DFT results

In the lab, BiOI (P4/nmm) shows a density of 7.92 g/cm³.
Task: estimate the r²SCAN+rVV10 result for tetragonal BiOI (space group #129).
Answer: crystal density 7.91 g/cm3, formation energy with respect to competing phases -44 meV/atom and cohesive energy of the solid 3.35 eV per atom

Task: estimate the r²SCAN+rVV10 result for Au₃CsTe₂ (space group #164).
Answer: crystal density 8.14 g/cm3 and cohesive energy of the solid 3.25 eV per atom

Q: What does r2SCAN give for Cr3CAs (space group I4/mcm)?
A: The crystal density is 6.77 g/cm3, the formation energy with respect to competing phases is 91 meV/atom, the cohesive energy of the solid is 4.26 eV per atom and the density of states at the Fermi energy is 0.73 per eV per atom.

Q: What does r2SCAN give for Be₂TmGe₂ (space group #139)?
A: The crystal density is 7.18 g/cm3 and the density of states at the Fermi energy is 0.298 per eV per atom.